Calculated properties

Crystal; Functional; Remark; Activation enthalpy at 298 K (one step) [kJ/mol]
gas-phase reaction SiH3(OtBu) → SiH2 + tBuOH; r2SCAN-D4//PBE0-D3(BJ); "not checked against measurements; the saddle lies below the separated products"; 297.3
gas-phase reaction Ba(OiPr)2 → Ba(OH)(OiPr) + propene; ωB97M(2)//PBE0-D3(BJ); not checked against measurements; 254.9